Simulation summary

## Y3Sc2AlN6 (space group Cm)
r2SCAN results
volume: 13 Å³/atom

## MgZnGe2O6 (space group R3, rhombohedral)
PBE results
volume: 10 Å³/atom

## Mn6CuZnN2 (space group P4/mmm)
LDA results
volume: 10 Å³/atom

## PbSrSn2O6 (space group P-6m2, hexagonal), P = 3 GPa
r2SCAN results
volume: 15 Å³/atom